Al2 S11 Si4 (P-1, No. 2) by r2SCAN+D4 (remark: doubtful: it includes the strain energy of another functional's geometry) → formation enthalpy -0.80 eV/atom
In1 Rh2 Ta2 (I4/mmm, No. 139) by r²SCAN → formation enthalpy -0.48 eV/atom
CaYCu2Sn2 (P-3m1) by PET-MAD-S 1.6 (machine-learned potential) → bulk modulus B0 56 GPa
In2 Ni6 Sb1 Sn1 (P-6m2, No. 187) by r2SCAN-L (remark: doubtful: it includes the strain energy of another functional's geometry) → formation enthalpy -0.10 eV/atom
Al3 As1 Te4 Zn1 (P1, No. 1) by PET-OMAD-S (machine-learned potential) → shear modulus (VRH average) 23.43 GPa, E_VRH 58.13 GPa, Poisson's ratio (Hill) 0.241, longitudinal acoustic velocity (polycrystalline average) 3.785 km/s, transverse elastic wave velocity in the polycrystal 2.212 km/s, elastic Debye temperature θD 240.0 K
Cs2ReCl6 (Fm-3m) by PBEsol → net magnetic moment μ 0.33 μB per atom
ordered InP0.5Sb0.5 (P-4m2, No. 115), at 1.5 GPa by LDA → mean atomic volume 22.7 A^3/atom
Ti2GaC MAX phase (P63/mmc), -1.2% uniaxial strain along [0001] by MS-PBEl → mean atomic volume 13.6 A^3/atom